Y2Pd3ZnGe4 (space group P-4m2); r²SCAN; Im ε$_{inter}$ at ħω = 3 eV 12; Im ε$_{inter}$ at ħω = 5 eV 7.9
Ca$_2$Ir$_{12}$Si$_7$ (space group P$\bar{6}$, #174); r²SCAN; reflectance at a wavelength of 450 nm 48 %; reflectance at a wavelength of 550 nm 51 %; reflectance at a wavelength of 633 nm 51 %; reflectance at a wavelength of 650 nm 52 %
Rb$_2$OSeCl$_4$ (space group Cmcm, #63); HSE; theoretical band gap E$_g$ 3.99 eV
BaSb$_2$Te$_4$ (space group Cmcm, #63), recoil-free γ-ray resonance absorption by antimony-121; r²SCAN+rVV10; isomeric shift of Sb referred to InSb -6.45 mm/s; Sb quadrupole coupling constant 2.41 mm/s; Sb-site V$_{zz}$ -5.49 ×10²¹ V/m²; (V$_{xx}$ − V$_{yy}$)/V$_{zz}$ at the Sb site 0.20